Computed values

| compound | space group | method | remark | result | expt. |
|---|---|---|---|---|---|
| junction between InGaAs (In content 37.5%) and Al0.625Ga0.375As0.5Sb0.5 on a (001) In0.125Al0.875As substrate | - | HSE06 + SOC | - | CBO (second layer relative to the first layer) 0.692 eV; VBO (first layer relative to the second layer) -0.192 eV; calculated bandgap of the first layer 0.788 eV; calculated bandgap of the second layer 1.29 eV | - |
| Fm-3m BaF2(111) on R3m InGaZnO4(11-20) | - | r2SCAN+rVV10 | - | work of separation 0.939 J m-2; minimum atom–atom distance between film and substrate 1.99 Å; interface dipole (ID) -1.09 eV | - |
| rhombohedral MoS2 (0001) grown on PtS (112) | - | r2SCAN+rVV10 | - | work of separation 0.390 J m-2; minimum atom–atom distance between film and substrate 2.55 Å; interface dipole (ID) -0.505 eV | - |
| YZn (110) grown on AlGaN2 (100) [wurtzite (11-20)] | - | r2SCAN+rVV10 | this method failed a lab check: work of separation | work of separation 2.27 J m-2 | - |
| P42/mnm SnO2(100) on P213 RuSi(110) | - | r2SCAN+rVV10 | - | work of separation 2.55 J m-2; minimum atom–atom distance between film and substrate 1.64 Å; interface dipole (ID) 0.790 eV | - |
| Ir (001)/LiTaO3 (10−10) | - | r2SCAN+rVV10 | this method failed a lab check: a work of adhesion's change between two substrates | work of separation 1.48 J m-2; work of adhesion Wad (at most 2γ_metal) 1.48 J m-2; wetting angle 126 degrees | - |
| R-3m RbSmSe2(10-11) on F-43m GaAs(110) | - | r2SCAN+rVV10 with HSE06 band edges | 4f levels left out | VBO (film relative to the substrate) -0.120 eV; CBO (film relative to the substrate) 1.09 eV | - |
| MgF2 (110)/BaZnF4 (010) heterostructure | - | r2SCAN+rVV10 with HSE06 band edges | - | VBO (film relative to the substrate) -0.309 eV; CBO (film relative to the substrate) 2.16 eV | - |
| cubic tantalum(III) nitride | - | r²SCAN | - | ρ_calc 15.24 g/cm^3; E_compound − E_competing phases 397 meV per atom; cohesive energy 7.33 eV atom⁻¹; N(EF) 0.37 per eV per atom | density = 15.6 g/cm³ (δ, fcc); TaN (hexagonal, P-62m): cohesive energy = 7.8 eV per atom (atomization enthalpy at 298 K, thermochemical cycle) |
| junction between PbZr0.5Ti0.5O3 and CaHf0.5Sn0.5O3 on a (001) YLuO3 substrate | - | a dielectric-dependent hybrid + SOC | - | VBO (first layer relative to the second layer) 1.54 eV; calculated bandgap of the first layer 3.16 eV; calculated bandgap of the second layer 6.49 eV | - |
| Fm-3m Au(110) on F-43m GaAs(110) | - | r2SCAN+rVV10 with HSE06 band edges | this method failed a lab check: a barrier's change between two metals on one substrate | Ec − EF at the interface 0.798 eV; EF − Ev at the interface 0.508 eV | Au on GaAs: Schottky barrier for electrons = 0.9 eV (thick diode, I-V), Schottky barrier for holes = 0.5 eV (excess group-V element expected at interface) |
| DyCl3 (001) grown on ZnSe (100) | - | r2SCAN+rVV10 | - | work of separation 0.187 J m-2; minimum atom–atom distance between film and substrate 3.04 Å; interface dipole (ID) -0.343 eV | - |
| Ca2Ta2O7 (110) grown on CuAlS2 (110) | - | r2SCAN+rVV10 | - | work of separation 0.915 J m-2; minimum atom–atom distance between film and substrate 1.76 Å; interface dipole (ID) -1.90 eV | - |
| TiN (100) grown on Er (10-10), coincidence cell 3 | - | r2SCAN+rVV10 | - | work of separation 2.32 J m-2; minimum atom–atom distance between film and substrate 2.28 Å; work function of the film minus that of the substrate -0.712 eV | - |
| Cu (111)/TeO2 (101) | - | r2SCAN+rVV10 | - | interfacial distance 2.02 Å | - |
| SrGe2As2 | P42mc | r²SCAN | - | magnetic moment 0.00 μB per atom | - |
| BaTiF6 (01-12) grown on InP (110) | - | r2SCAN+rVV10 | - | work of separation 0.368 J m-2; minimum atom–atom distance between film and substrate 2.27 Å; interface dipole (ID) -0.627 eV | - |
| RbF (100)/BaSnO3 (100) heterostructure | - | r2SCAN+rVV10 with HSE06 band edges | - | VBO (film relative to the substrate) -2.70 eV; CBO (film relative to the substrate) 2.46 eV | - |
| In (101)–ML InSe interface | - | r2SCAN+rVV10 with HSE06 band edges | this method failed a lab check: a barrier's change between two contacts, against spectra | Ec − EF at the interface 0.139 eV; EF − Ev at the interface 2.27 eV | - |
| MgSe2 (110) grown on Si (110), coincidence cell 3 | - | r2SCAN+rVV10 | - | work of separation 1.46 J m-2; minimum atom–atom distance between film and substrate 2.30 Å; interface dipole (ID) -0.0566 eV | - |
| Au (100)/ZnF2 (110) Schottky contact | - | r2SCAN+rVV10 with HSE06 band edges | this method failed a lab check: a barrier's change between two metals on one substrate | Ec − EF at the interface 1.33 eV; EF − Ev at the interface 4.83 eV | - |
| InGaN2 (110) [wurtzite (10-10)]/K2PtCl4 (201) heterostructure | - | r2SCAN+rVV10 with HSE06 band edges | - | VBO (film relative to the substrate) 1.37 eV; CBO (film relative to the substrate) -0.111 eV | - |
| Re (0001) grown on TiSi2 (001) [Fddd] | - | r2SCAN+rVV10 | - | work of separation 5.25 J m-2; minimum atom–atom distance between film and substrate 2.55 Å; work function of the film minus that of the substrate 1.47 eV | - |
| Si (001) covered by Os | - | r2SCAN with HSE06 band edges | this method failed a lab check: a barrier's change between two nitrides or other such compounds on Si or Ge | Ec − EF at the interface 0.526 eV; EF − Ev at the interface 0.593 eV | Os on Si: Schottky barrier for electrons = 0.7 eV (300 K, n-type, highest reported value) |